First-principles data

HfInSeS (R3m); PBEsol; volumetric mass density 7.354 g/cm^3; mean nearest-neighbour distance 2.736 angstrom; lattice parameter a 3.558 angstrom; lattice constant c 24.98 angstrom; mean distance between the hafnium site and the 6 closest atoms 2.596 angstrom
MgSn2S2Se (I4/mmm); r2SCAN; E_form -0.7 eV per atom
hexagonal lithium peroxide (P6_3/mmc), +1.5% shear, axes [0001] and [11-20]; PBEsol; strain energy 0.211 meV per atom; shear stress σ_s 0.563 GPa
LaLuScAg3 (I4/mmm); MACE-MPA-0 (machine-learned potential); mean atomic volume 23 Å^3/atom
TiMoCN (P31m); PET-OMAD-S (machine-learned potential); E_form -0.6 eV per atom
Mg4SnC2Sb (P-6m2); HSE06; mean atomic volume 18 Å^3/atom
LaNiGa (C2/m); HSE06; density of states N(E) averaged over approximately E_F ± 0.2 eV 0.527 states/eV per atom
ordered In0.5Al0.25Ga0.25S0.25Se0.75 (Cm); HSE06+D3; computed band-gap energy 2.0 eV
In5Ga2Sb7 (R3m); PET-OMAD-S (machine-learned potential); mean atomic volume 33 Å^3/atom
Y2NiAg (Amm2), constrained to the Y2PtAg lattice; PBEsol; min. optical phonon freq. at Γ (imag. as negative) 90.60 cm⁻¹
AsGa3N4 (R3m); PBEsol; computed band-gap energy 0.0 eV
Zr2Rh6B (Fm-3m); r2SCAN; computed band-gap energy 0.0 eV
BeZn3SeTeS2 (Pmm2); PBEsol; polycrystalline transverse sound velocity 2.640 km s⁻¹; Debye temperature derived from elastic moduli 320.4 K
ZrSn2Se6 (R-3); rVV10; E_form -0.6 eV per atom
ScAlSi (I4/mmm), on the lattice of ScAlGe; r2SCAN; ρλ along the c-axis 14.75 10⁻¹⁶ Ω m²
ordered MgS0.8Se0.2 (R3m); PBEsol; single-crystal elastic constant C13 37.53 GPa; single-crystal elastic constant C33 91.37 GPa; single-crystal elastic constant C44 14.79 GPa; ν_VRH 0.358; longitudinal sound speed in the polycrystalline material 5.786 km s⁻¹; polycrystalline transverse sound velocity 2.725 km s⁻¹
CaIrSi3 (I4mm); SevenNet-0 (machine-learned potential); mean atomic volume 18 Å^3/atom
ScBiO3 (Cc); optB88-vdW; computed band-gap energy 2.7 eV
ScSeCl (Pmmn); rVV10 (remark: doubtful); hole effective mass (harmonic mean over directions) 0.543 m_0
LiCd2InSe4 (I-42m); LAK; computed band-gap energy 2.0 eV
In3Al3P2As4 (P3m1); HSE06; polycrystalline transverse sound velocity 2.912 km s⁻¹; Debye temperature derived from elastic moduli 331.3 K
RbCuSe (P-6m2); vdW-DF; computed band-gap energy 0.2 eV
Ag2GeS3 (Cc), (010) in-plane biaxial strain of +0.5%; HSE06; lattice parameter a 6.840 angstrom; b 12.36 angstrom; lattice constant c 6.686 angstrom; volumetric mass density 4.686 g/cm^3; mean nearest-neighbour distance 2.314 angstrom; shortest Ge nearest-neighbour distance 2.173 angstrom; vs measured: unstrained Ag2GeS3 (orthorhombic, Cmc21): density 4.828 g/cm³ (calculated from lattice parameters, X-ray)
Nb3Mo3Ge2Si (P-62m); LDA; mean atomic volume 15 Å^3/atom